Calculated properties

potassium manganate (K2MnO4) [#62] by r²SCAN+U -> density 2.86 g/cm³, energy above competing phases -5 meV/atom [lab value: density = 2.8 g/cm³ (296 K)]
AlSiCN [Pmn21], (130) surface by r2SCAN -> surface energy 2.55 J/m2